Formula & Case & Method & Remark & Result \\
\hline
amorphous MoO3 with 4.1 OH per nm² (a model of molybdenum's native oxide) & reaction O-H* + MoO2Cl2 → O-MoO2Cl* + HCl at a full inhibitor layer of pyridine (bound by pyridine → C5H4N* + H*; 2.0 per nm²), less one molecule per cell,, 1.46 nm² cell, gas at 10 Pa & transition-state theory on optB88-vdW//r²SCAN+rVV10 & not checked against measurements; a structure isn't fully relaxed; one patch of a glass that a learned potential made; with estimated vibrations & Ea,des of the gaseous product at 400 °C (Arrhenius) 0.56 eV; log10(k_des/s⁻¹) of the gaseous product at 400 °C 12.6 \\
pristine Cu(111) & reaction HfCl4 → HfCl3* + Cl* at a full inhibitor layer of butyltrihydroxysilane (bound by Si(nBu)(OH)3 → SiC4H11O3* + ½ H2; 5.4 per nm²), supercell area of 1.48 nm² & optB88-vdW//r²SCAN+rVV10 & not checked against measurements; includes a rearrangement of the surface; other bonds change too; the reference layer relaxed to a lower form & ΔEr for forming the adsorbed products from the non-interacting reactants 0.45 eV \\
bare tetragonal W2N(001) in the β-Mo2N structure & reaction HfCl4 → HfCl3* + Cl*, 1.46 nm² supercell, gas pressure 10 Pa & transition-state theory on rev-vdW-DF2//r²SCAN+rVV10 & this method missed its lab check on sticking probabilities; a structure isn't fully relaxed; its electronic state is in doubt; the product can fall back, so it assumes a further step that takes 1 s; the slab has a lower form & log10 of the net turnover frequency in s⁻¹ at 150 °C, neglecting competing reactions -7.9; log10 of the net turnover frequency in s⁻¹ at 250 °C, neglecting competing reactions -6.2; log10 of the net turnover frequency in s⁻¹ at 350 °C, neglecting competing reactions -5.1; log10 of the net turnover frequency in s⁻¹ at 450 °C, neglecting competing reactions -4.2 \\
bare Ru(0001) & TiBr4 adsorbed on a full inhibitor layer of aniline (bound by aniline → C6H6N* + ½ H2; 1.9 per nm²), 1.57 nm² cell & r²SCAN+rVV10 & - & d_min(Br_molecule–Ru_surface) 2.60 Å; shortest titanium–nitrogen distance, from the molecule to an inhibitor 2.15 Å; height of the precursor Ti atom above the topmost heavy atom of the undisturbed layer 1.9 Å; net Bader charge of the adsorbed molecule -0.28 e \\
a-HfO2 (6.7 OH/nm²) & reaction [C6H6N]* + HfCl4 → Cl* + [C6H6N]HfCl3 at a full inhibitor layer of aniline (bound by aniline + OH* → C6H6N* + H2O; 4.2 per nm²), less one molecule per cell,, 1.19 nm² supercell, gas pressure 10 Pa & transition-state theory on optB88-vdW//r²SCAN+rVV10 & not checked against measurements; from a constrained structure, not a true saddle; one patch of a glass that a learned potential made; the products lie above the transition state; with estimated vibrations & log10 of the net turnover frequency in s⁻¹ at 150 °C, neglecting competing reactions 1.4; log10 of the net turnover frequency in s⁻¹ at 250 °C, neglecting competing reactions 1.0; log10 of the net turnover frequency in s⁻¹ at 350 °C, neglecting competing reactions 0.7 \\
methylated amorphous SiO2 (a model of SiOCH), with 2.8 Si-CH3 and 1.4 OH per nm², carrying the product of O-H* + Mo(PhEt)2 → O-Mo(PhEt)(PhEt·H)* & H2 adsorbed, supercell area of 1.45 nm² & transition-state theory on rev-vdW-DF2//r²SCAN+rVV10 & not checked against measurements; one patch of a glass that a learned potential made; the precursor's own reaction is doubtful; the slab may have a lower form & log10 k_des (k_des in s⁻¹) for desorption of the intact molecule at 350 °C 13.0; log10 k_des (k_des in s⁻¹) for desorption of the intact molecule at 450 °C 13.0 \\
hydroxyl-covered hexagonal La2O3(0001) (OH coverage 10.0 nm⁻²) & reaction O-H* + Hf(NMe2)4 → O-Hf(NMe2)3* + HNMe2 (Hf(NMe2)4 = tetrakis(dimethylamido)hafnium) at a full inhibitor layer of aniline (bound by aniline + OH* → C6H6N* + H2O; 3.3 per nm²), less one molecule per cell,, 1.20 nm² supercell, gas pressure 10 Pa & transition-state theory on rev-vdW-DF2//r²SCAN+rVV10 & not checked against measurements; the slab has a lower form; the surface has many forms, and lower ones may exist; with estimated vibrations & log10[k(250 °C)/s⁻¹] for the adsorbed precursor state reacting -2.3 \\
wurtzite CoO(0001) with 5.7 bridging OH per nm² (a model of native cobalt oxide) & reaction Mo(PhEt)2 → C16H19Mo* + H* (by C-H scission; Mo(PhEt)2 = bis(ethylbenzene)molybdenum), 1.40 nm² supercell, gas pressure 10 Pa & transition-state theory on rev-vdW-DF2//r²SCAN+rVV10 & this method missed its lab check on sticking probabilities; a lower path may exist; a spin crossing wasn't calculated; a structure isn't fully relaxed; this method nearly closes the oxide's gap; with estimated vibrations & log10[k(250 °C)/s⁻¹] for the adsorbed precursor state reacting -1.2 \\
a-Al2O3 (7.2 OH/nm²) & reaction [C6H5O3P]H* + MoCl5 → [C6H5O3P]MoCl4* + HCl at a full inhibitor layer of phenylphosphonic acid (bound by PhPO3H2 + OH* → PC6H6O3* + H2O; 3.6 per nm²), supercell area of 1.11 nm² & r²SCAN+rVV10 & one patch of a glass that a learned potential made; the slab has a lower form & Bader charge on the reacting O atom in the transition state -1.36 e; Bader charge on the reacting H atom in the transition state 0.49 e; Bader charge on the reacting Mo atom in the transition state 2.12 e; Bader charge on the reacting Cl atom in the transition state -0.39 e \\
bare TiN(100) slab & MoO2Br2 adsorbed on a full inhibitor layer of acetic acid (bound by AcOH → C2H3O2* + ½ H2; 5.6 per nm²), less one molecule per cell,, supercell area of 1.78 nm² & rev-vdW-DF2//r²SCAN+rVV10 & not checked against measurements & molecular ΔE_ads (negative for binding) -2.16 eV \\
amorphous Si3N4 with 4.3 NH2 and 4.3 NH per nm² & bis(ethylcyclopentadienyl)ruthenium adsorbed on a full inhibitor layer of pinacolborane (bound by HBpin + H* → BC6H12O2* + H2; 1.7 per nm²), less one molecule per cell,, 1.16 nm² cell & HSE06-D3(BJ)//r²SCAN+rVV10 & not checked against measurements; one patch of a glass that a learned potential made; the slab has a lower form & molecular ΔE_ads (negative for binding) -1.25 eV \\
bare (010) surface plane of NiSi (Pnma indexing, shortest cell edge along b) & reaction Ru(dmbd)(CO)3 → Ru(dmbd)(CO)2* + CO* (Ru(dmbd)(CO)3 = tricarbonyl(2,3-dimethylbutadiene)ruthenium), 1.13 nm² supercell, gas pressure 10 Pa & transition-state theory on rev-vdW-DF2//r²SCAN+rVV10 & this method missed its lab check on sticking probabilities; a lower, reacted state exists; includes a rearrangement of the surface; the slab has a lower form & Arrhenius activation energy for reaction from the adsorbed state (250 °C) 0.43 eV; log10[k(250 °C)/s⁻¹] for the adsorbed precursor state reacting 11.2; log10 of the forward rate per site in s⁻¹ at 250 °C, ignoring the reverse reaction 4.1 \\